Task: estimate the r2SCAN result for Sc₂TiSe₄ (space group C2/m).
Answer: electron effective mass m* 1.30 m_e